First-principles data

Compound, Symmetry, Case, Functional, Remark, Mean electron mass [m_e]
nickel orthosilicate spinel, -, at 10 GPa, HSE06, -, 1.22
Ba1 O3 Pd1, No. 194, -, HSE06, -, 0.96
Al3Cu3SeS5, P31m, on the lattice of Sc3Cu3SeS5, r2SCAN+D3(BJ), -, 0.37
Ag3 O1 P1 S3, No. 8, -, r2SCAN, -, 0.29
Ge1 In1 S3, No. 12, -, PBEsol+D3(BJ), -, 0.29
F4 O2 Os1, No. 169, +1% biaxial strain in the (0001) plane, HSE06+D3(BJ), -, 4.62
Cd3 Mg1 S6 Zn2, No. 156, -, r2SCAN, -, 0.20
silver dicyanamide (AgC2N3), No. 63, -, r2SCAN, -, 0.42
Hg1 S3 Zn2, No. 1, -, HSE06, -, 0.19
Al1 F6 Tl1, No. 148, -, SCAN, -, 0.69
magnesium thioaluminate (MgAl2S4), No. 166, -, PBEsol, -, 0.46
K2InBr4Cl, I4mm, -, MVS, -, 0.59
C3Br5AuClN, P21/m, -, r2SCAN+D3(BJ), doubtful: the cell's symmetry or starting geometry may have kept it from a lower structure, 1.23
GaSeTe, P1, -, rMGGAC, -, 0.30
Ta2O5, P-1, -, LMBJ, -, 1.00
Al1 Cl6 Sc1, -, "two-dimensional (2D) nanosheet, +1.5% biaxial strain in its plane", PBEsol, -, 1.62
GdOH, R-3m, +1.5% biaxial strain in the (0001) plane, HSE06, -, 0.68
Zn4SeSTe2, I-4, -, PBEsol, -, 0.10
Hf2 La2 O5 Se2, No. 139, -, PBEsol, -, 0.56
In3 La2 S6 Y1, No. 12, +1.5% biaxial strain in the (010) plane, PBEsol, -, 0.78
Br4 Ge1 Pb1, No. 10, -, rVV10, -, 0.36
tetragonal scheelite bismuth vanadate, -, -0.8% biaxial strain in the (001) plane, HSE06, -, 1.04
C2H7ClN4O4Se, P-1, -, rVV10, -, 3.21
CsZnP, P-6m2, -, PBEsol, -, 0.17
Br3 Ca1 In1, No. 160, -, TASK, -, 0.84
lithium orthoantimonate (Li3SbO4), No. 139, -, PBEsol, -, 0.59
ordered Pb2ZnS1.5Te1.5, No. 156, at 3 GPa, HSE06, -, 0.75
kyanite (Al2SiO5), P-1, -3.6% biaxial strain in the (100) plane, r2SCAN, -, 0.43
Au1 Cs2 H5, No. 107, "-3% biaxial strain in the (001) plane, other dimensions held", PBEsol+D4, -, 0.64
Sb3 Sc1 Se4 Te2, No. 8, -3% uniaxial strain along [010], mTASK, doubtful, 0.49
C10H10O4S2, P-1, -, MGGAC, doubtful, 1.74
Au1 Cu3 S2, No. 155, -, PBEsol, -, 0.55